Computed values

Calculations on an In atom (neighbours O at 2.07, 2.23, 2.23, 2.23 and 2.25 Å; H at 1.87 Å; nearest metal Ga at 3.02 Å; 1.87 Å from the defect) at interstitial H (charge -1; as H on metal; nearest metals Ga at 1.9 Å, In at 1.9 Å, Ga at 3.2 Å, Ga at 3.2 Å and Ga at 3.4 Å) in glassy InGaZnO₄ with r2SCAN meta-GGA (remark: such values missed their lab check, which had only other elements; a learned potential made the glass; usually not the lowest form at this charge; includes a lasting rearrangement of the glass) yield a ¹¹⁵In nuclear quadrupole coupling constant (C_Q) of 175 MHz and an electric-field-gradient (EFG) asymmetry η of 0.23.